DFT-HSE06 gives a (100)-oriented surface of CuMgCa (P4/nmm, No. 129) (12.7 Å slab) a calculated band gap of 0.0 eV.

In experiments on HgCu2GeS4 (high-temperature orthorhombic, Pmn21), the band gap is 1.6 eV. HSE12 predicts that stannite HgCu2GeS4 (I-42m, No. 121) has a calculated band gap of 1.5 eV.

DFT-HSE06 predicts that the (10-10) surface of Y3CuGa2Al3 (P-62m) (17.9 Å film) has a calculated band gap of 0.0 eV.

r2SCAN+SOC gives the (110) surface of BaPtPdAl2 (Cmme) (4.5 Å film) a calculated band gap of 0.0 eV.

DFT-HSE06 predicts that MgC2 (P4_2/mnm, No. 136) has a calculated band gap of 3.8 eV.

DFT (LDA) predicts that a nanosheet of PtSn4S9Se (Cm, No. 8) (2-layer slab) has a calculated band gap of 1.3 eV.

MS-PBEl gives a (001) film of Ca4Sn2N (about 7 Å thick (on the ordered crystal's own axes), with Cd for the outermost Ca) a calculated band gap of 0.0 eV.

DFT-HSE06 predicts that a (0001) thin film of Sn2V (around 7 Å in thickness) has a calculated band gap of 0.0 eV.